Computed values

HSE06 on r²SCAN geometries gives a Zn atom (neighbours O at 1.97, 1.97, 1.99 and 1.99 Å; nearest metal Zn at 2.84 Å; 4.66 Å from the defect) at an O vacancy holding one H (charge 0; as H on metal; the missing O was bonded to 1 In, 1 Ga and 2 Zn; nearest metals Ga at 2.0 Å, Zn at 2.2 Å, In at 2.3 Å, Zn at 2.4 Å and In at 3.5 Å) in amorphous InGaZnO4 (remark: not checked against measurements; a learned potential made the glass; it may ionize in a larger cell; the isotropic part lacks core polarization; this form is never the stable one in HSE06) an isotropic ⁶⁷Zn hyperfine coupling constant of 25.5 MHz, a zinc-67 principal hyperfine parameter A of smallest magnitude of 24.7 MHz, a ⁶⁷Zn hyperfine principal value (intermediate in magnitude) of 24.8 MHz and a principal value of A(⁶⁷Zn) with the largest magnitude of 26.9 MHz. r²SCAN gives a Zn atom (neighbours O at 1.95, 1.97 and 1.98 Å; H at 1.68 Å; nearest metal Zn at 2.96 Å; 1.68 Å from the defect) at an O vacancy holding one H (charge 0; as H on metal; the missing O was bonded to 4 Zn; nearest metals Zn at 2.0 Å, Zn at 2.0 Å, Zn at 2.1 Å, Zn at 2.3 Å and Zn at 3.5 Å) in non-crystalline Ga-Zn oxide of metal composition Ga:Zn = 1:5 (remark: not checked against measurements; a learned potential made the glass; it may ionize in a larger cell; the isotropic part lacks core polarization; this form is never the stable one in HSE06) an isotropic ⁶⁷Zn hyperfine coupling constant of 28.2 MHz, a zinc-67 principal hyperfine parameter A of smallest magnitude of 26.3 MHz, a ⁶⁷Zn hyperfine principal value (intermediate in magnitude) of 26.5 MHz and a principal value of A(⁶⁷Zn) with the largest magnitude of 31.8 MHz. r²SCAN predicts that a Zn atom (neighbours O at 1.87, 1.95, 1.98 and 1.99 Å; nearest metal Zn at 2.59 Å; 2.16 Å from the defect) at an O vacancy with one H 3.8 Å away (charge 0; as H on metal; the missing O was bonded to 2 In and 1 Zn; the metals nearest to the vacant site are Zn at 1.6 Å, Ga at 1.8 Å, Zn at 2.2 Å, Zn at 3.1 Å and In at 3.1 Å) in In-Ga-Zn oxide (amorphous, 2:1:2 metal atomic ratio) (remark: not checked against measurements; a learned potential made the glass; the isotropic part lacks core polarization; this form is never the stable one in HSE06) has an isotropic ⁶⁷Zn hyperfine coupling constant of -10.9 MHz, a zinc-67 principal hyperfine parameter A of smallest magnitude of -10.4 MHz, a ⁶⁷Zn hyperfine principal value (intermediate in magnitude) of -10.6 MHz and a principal value of A(⁶⁷Zn) with the largest magnitude of -11.6 MHz. HSE06 on r²SCAN geometries predicts that a Zn atom (neighbours O at 1.93, 1.96 and 2.03 Å; H at 1.75 Å; nearest metal Ga at 2.89 Å; 1.75 Å from the defect) at an O vacancy with one H 2.2 Å away (charge 0; as H on metal; the missing O was bonded to 2 In and 1 Ga; the metals nearest to the vacant site are In at 1.7 Å, Ga at 1.9 Å, In at 2.9 Å, Zn at 3.2 Å and In at 3.4 Å) in In-Ga-Zn oxide (amorphous, 3:1:1 metal atomic ratio) (remark: not checked against measurements; a learned potential made the glass; it may ionize in a larger cell; the isotropic part lacks core polarization; this form is never the stable one in HSE06) has an isotropic ⁶⁷Zn hyperfine coupling constant of 53.5 MHz, a zinc-67 principal hyperfine parameter A of smallest magnitude of 49.0 MHz, a ⁶⁷Zn hyperfine principal value (intermediate in magnitude) of 49.4 MHz and a principal value of A(⁶⁷Zn) with the largest magnitude of 62.0 MHz. HSE06 on r²SCAN geometries predicts that a Zn atom (neighbours O at 2.00, 2.01 and 2.03 Å; H at 1.62 Å; nearest metal Ga at 2.77 Å; 1.59 Å from the defect) at an O vacancy holding one H (charge 0; as H on metal; the missing O was bonded to 1 Ga and 2 Zn; nearest metals Zn at 1.6 Å, Ga at 1.9 Å, Zn at 1.9 Å, Ga at 3.3 Å and Ga at 3.4 Å) in non-crystalline Ga-Zn oxide of metal composition Ga:Zn = 1:1 (remark: not checked against measurements; a learned potential made the glass; the isotropic part lacks core polarization; this form is never the stable one in HSE06) has an isotropic ⁶⁷Zn hyperfine coupling constant of -14.3 MHz, a zinc-67 principal hyperfine parameter A of smallest magnitude of -4.0 MHz, a ⁶⁷Zn hyperfine principal value (intermediate in magnitude) of -15.9 MHz and a principal value of A(⁶⁷Zn) with the largest magnitude of -22.9 MHz. LAK on r²SCAN geometries predicts that a Zn atom (neighbours O at 1.89, 2.01 and 2.46 Å; nearest metal Zn at 2.87 Å; 1.51 Å from the defect) with the most spin in its sphere at an O vacancy with one H 2.2 Å away (charge 0; as H on metal; the missing O was bonded to 4 Zn; the metals nearest to the vacant site are Zn at 1.5 Å, Zn at 2.3 Å, Zn at 2.9 Å, Zn at 3.1 Å and Zn at 3.2 Å) in In-Ga-Zn oxide (amorphous, 1:1:4 metal atomic ratio) (remark: not checked against measurements; a learned potential made the glass; it may ionize in a larger cell; the isotropic part lacks core polarization; this form is never the stable one in HSE06) has an isotropic ⁶⁷Zn hyperfine coupling constant of 585 MHz, a zinc-67 principal hyperfine parameter A of smallest magnitude of 575 MHz, a ⁶⁷Zn hyperfine principal value (intermediate in magnitude) of 577 MHz and a principal value of A(⁶⁷Zn) with the largest magnitude of 605 MHz.